First-principles data

Q: What does r2SCAN, harmonic give for HoMgO3 (space group Pnma, No. 62) (element: O)?
A: The min ω<sub>opt</sub>(Γ) (r2SCAN, < 0 if imaginary) is 61 cm^-1, the highest q = 0 phonon frequency from the analytic part of the r2SCAN dynamical matrix is 588 cm^-1, the lowest phonon frequency at cell-doubling wave vectors from r2SCAN (negative values denote imaginary modes) is 54 cm^-1, the largest imaginary phonon frequency (r2SCAN, given as negative, 0 if none) is 0 cm^-1, the phonon cutoff frequency from r2SCAN is 600 cm^-1 and the average phonon frequency (r2SCAN) is 314 cm^-1.

Q: What does DFT-r2SCAN give for NaOs2P2 (space group I4/mmm)?
A: The magnetization M is 0.00 μB per atom.

Q: What does r2SCAN+rVV10 give for Ca<sub>4</sub>Bi<sub>2</sub>O (calcium bismuth oxide) (space group I4/mmm)?
A: The average electron effective mass is 0.26 m0.

Q: What does DFT-r2SCAN give for Ag<sub>3</sub>CuS<sub>2</sub> (silver copper sulfide) (space group Pmmn)?
A: The average electron effective mass is 0.51 m0.

Q: What does DFT-r2SCAN give for PtSi<sub>2</sub> (platinum silicide) (space group Fm-3m)?
A: The bandwidth of hyperbolic dispersion is 0.00 eV, the chroma is 6, the lightness L* is 65, the CIELAB a* is -1, the b* is -6 and the minimum plasma energy over polarizations is 5.09 eV.

Task: estimate the DFT-r2SCAN result for intermetallic Ca<sub>3</sub>Ni<sub>2</sub> (space group I4/mmm).
Answer: maximum magnetic moment on an individual atom 0.67 Bohr magnetons, magnetization 0.00 T, modulus of the electron spin polarization P(E<sub>F</sub>) 0.0 % and E(lowest non-FM order) − E(FM) -9 meV per magnetic atom

Q: What does DFT-r2SCAN give for Li<sub>3</sub>UO<sub>4</sub> (lithium uranium oxide) (space group I4/mmm)?
A: The theoretical E<sub>g</sub> (direct) is 1.47 eV.

Q: What does PET-OMAD, anharmonic (SCPH), at 300 K (on a structure that the potential relaxed and DFT didn't) give for K3BiF6 (space group R-3) (temperature: 300)?
A: The V(300 K) from SCPH with an ML potential is 20.99 A^3/atom.

Task: estimate the DFT-r2SCAN result for tetragonal BiOBr.
Answer: ion-clamped dielectric constant 6.04

Task: estimate the DFT-PBEsol result for intermetallic Li<sub>2</sub>MgPb (space group Fm-3m).
Answer: phonon-limited resistivity along the most conductive direction at 300 K, including spin-orbit coupling 22.30 micro-ohm cm, ρ<sub>max</sub>/ρ<sub>min</sub> over crystal directions (SOC included) 1, Ziman electron-phonon resistivity at 77 K with SOC 4.37 micro-ohm cm, phonon-limited TCR at 300 K with SOC 0.36 % per K, Drude scattering time τ at 300 K (with SOC) 9.6 fs and plasma frequency (PBEsol+SOC) 4.79 eV

Q: What does HSE06+D3 give for MgCaAsI (space group P3m1)?
A: The magnetization M is 0.00 μB per atom.

Q: What does phonons alone in r2SCAN, at 300 K give for L12 Pd<sub>3</sub>Ti?
A: The r2SCAN electron mean free path at 300 K is 38.5 nm.